Computed values

intermetallic Pd$_{3}$In$_{7}$ (space group Im$\bar{3}$m, #229), Sn dopant on an In site (4-fold site), substitution level 1/28 by r2SCAN+rVV10 (remark: doubtful: it includes the strain energy of another functional's geometry) => substitution energy E$_{sub}$ 0.33 eV
Ag$_{2}$TlAlS$_{4}$ (silver thallium aluminum sulfide) (space group I$\bar{4}$, #82), Zn dopant on an Ag site (site 1 of 2), substitution level 1/8 by r²SCAN => substitution energy E$_{sub}$ -0.71 eV